First-principles data

According to DFT-HSE06, the (010) face of Cd2ZnS2Te (space group Imm2, #44) (6.3 Å film) has an average nearest-neighbor distance of 2.484 angstrom, a distance between the top and bottom atomic planes of the slab of 4.790 angstrom and a shortest nearest-neighbor distance of 2.343 angstrom.
According to PET-OMat-S (machine-learned potential), Sr2Au3Ag (space group Fmmm) has a formation energy from the elements of -0.65 eV/atom.
At the DFT-PBEsol level, the (010) face of La6SbTe3S2 (space group C2/m, #12) (19.6 Å film) shows a surface energy of 0.94 J/m².
At the DFT-PBEsol level, La5As2P2Sb (space group C2/m, #12) shows a density of states N(E) averaged over approximately EF ± 0.4 eV of 0.223 states/eV per atom and a ΔE_mix vs. C2/m La5P4Sb and C2/m La5As4Sb of 2.489 meV/atom.
According to HISS, the (101) surface of CdSe (space group P42/mnm) (11.2 Å film) has a calculated band gap of 2.52 eV. Measurements on bulk CdSe (wurtzite, P63mc) find a band gap of 1.75 eV (300 K).
According to DFT-PBEsol, Ti replacing vanadium (Ti_V) (site 2 of 2) in HfV2MoO10 (space group Pmn21, #31) (1 in 4) (remark: doubtful) has a net μ_spin per cell of 0.315 Bohr magnetons and a largest local spin magnetic moment μ_spin of 0.055 Bohr magnetons.
According to DFT-HSE06, gamma-MnO2 (space group C2/m, #12) (remark: not the ground state) has a calculated band gap of 2.38 eV. Experimentally, MnO2 (pyrolusite, P42/mnm) has a band gap of 0.25 eV.
At the DFT-r2SCAN level, Ca substituting for Sr (site 2 of 2) in Sr3TaAl2O9 (space group P-3m1) (1 in 9) shows a density of states N(E) averaged over approximately EF ± 0.4 eV of 0.342 states/eV per atom.
According to DFT-PBEsol, MgZr3Ru4 (space group C2/m) has a density of states N(E) averaged over approximately EF ± 0.4 eV of 0.518 states/eV per atom.
According to DFT-HSE06, TaRuFeAl (space group F-43m, #216) has an electron effective mass of 0.24 mₑ.
According to DFT-r2SCAN, the (111) face of Ni3Sb (space group Pm-3m, #221) (6.4 Å film) has an average nearest-neighbor distance of 2.536 angstrom, a distance between the top and bottom atomic planes of the slab of 4.639 angstrom and a shortest nearest-neighbor distance of 2.514 angstrom.
According to DFT-HSE06, the (110) face of AuAg5 (space group P4/mmm, #123) (8.2 Å film) (remark: doubtful) has a density of states N(E) averaged over approximately EF ± 0.2 eV of 0.267 states/eV per atom.
At the r²SCAN+SOC level, the (100) surface of U2W (space group I4/mmm) (8.5 Å film) (remark: doubtful: it includes the strain energy of another functional's geometry) shows a surface energy of 2.41 J/m².
At the rVV10 level, Zr2AuAg (space group P4mm, #99) shows a density of states N(E) averaged over approximately EF ± 0.2 eV of 0.555 states/eV per atom and a ⟨vF⟩ of 4.777 10⁵ m/s.
According to DFT (LDA), the (110) face of AlN (space group P42/mnm, #136) (16.8 Å film) has a CBM depth below vacuum of 3.49 eV. In experiments on AlN (wurtzite, P63mc), the electron affinity is 1.9 eV (298 K).
At the DFT-PBEsol level, the (100) face of SrRuSn3 (space group I4mm, #107) (9.6 Å film) shows a density of states N(E) averaged over approximately EF ± 0.2 eV of 0.684 states/eV per atom.